Na3Bi2SbTe6 [C2/m, no. 12] / r²SCAN+D3(BJ) (remark: doubtful: it includes the strain energy of another functional's geometry) / formation energy: -0.61 eV/atom
Ga4Al2PSb5 [P3m1, no. 156] / DFT-HSE06 / formation energy: -0.26 eV/atom
Si5C4Ge [Cm, no. 8] / DFT-HSE06 / formation energy: 0.02 eV/atom
LiCd2AlSe4 [I-42m, no. 121] / N12 / formation energy: -0.74 eV/atom
Ag5Ge [C2/m, no. 12] / PET-OMat-S (machine-learned potential) / formation energy: 0.05 eV/atom
V6NiPt [Pm-3, no. 200] / DFT-r2SCAN / formation energy: -0.32 eV/atom
SnHfF6 [Fm-3m, no. 225] / DFT-r2SCAN / formation energy: -3.44 eV/atom
Zr2RuVN4 [P3m1, no. 156] / DFT (LDA) / formation energy: -1.13 eV/atom